Calculated properties

Within LDA, rhombohedral Sr2BiSbO6 [#146] is found to have an electron effective mass m* of 0.97 mₑ.
orthorhombic TiV3O8 [#71] was studied in r2SCAN, where its ρ equals 4.574 g/cc, its mean NN distance equals 1.917 Å, its lattice parameter a equals 5.749 Å, its cell parameter along the b axis equals 6.427 Å, its c-axis length equals 6.459 Å and its average distance from V to its 6 nearest neighbors equals 1.922 Å.